Compound; Space group; Functional; Result
Hg3SSe2; P31m; PBEsol; "c44 12.08 GPa; isotropic Poisson ratio (VRH) 0.377; vL (polycrystal) 3.031 km s⁻¹; vt (polycrystal) 1.347 km s⁻¹; Debye temperature ΘD from the average sound velocity 149.6 K"
RbCdInBr6; P312; PET-OMAD-S (machine-learned potential); "c44 4.50 GPa; isotropic Poisson ratio (VRH) 0.320; vL (polycrystal) 2.050 km s⁻¹; vt (polycrystal) 1.055 km s⁻¹; Debye temperature ΘD from the average sound velocity 106.2 K"
AlGa2PSb2; I-4m2; PET-MAD-S 1.6 (machine-learned potential); "c44 43.71 GPa; isotropic Poisson ratio (VRH) 0.251; Vickers hardness (empirical model) 5.093 GPa; vL (polycrystal) 4.652 km s⁻¹; vt (polycrystal) 2.680 km s⁻¹; Debye temperature ΘD from the average sound velocity 299.1 K"
ZnPtHfSc; P4mm; PET-OMAD-S (machine-learned potential); "c44 60.87 GPa; isotropic Poisson ratio (VRH) 0.329; vL (polycrystal) 3.848 km s⁻¹; vt (polycrystal) 1.945 km s⁻¹; Debye temperature ΘD from the average sound velocity 249.2 K"